First-principles data

[DFT (LDA)] Ga2Se2Te (I4_1md), +0.75% biaxial strain parallel to (001): hole mass (harmonic mean over directions) = 0.357 m_e, energy relative to the unstrained cell = 0.650 meV/atom, mean in-plane stress, positive in tension = 0.489 GPa
[DFT-r2SCAN] GeSb2Te4, 2D sheet, +1% uniaxial strain along the shortest lattice vector: hole mass (harmonic mean over directions) = 0.223 m_e
[DFT-r2SCAN] CaGaAsO (P6_3mc), applied [0001]–[1-100] shear of +2.25%: hole mass (harmonic mean over directions) = 0.235 m_e, energy relative to the unstrained cell = 0.978 meV/atom, shear stress = 0.737 GPa
[BEEF-vdW] TlAuSe (Cmcm): hole mass (harmonic mean over directions) = 0.668 m_e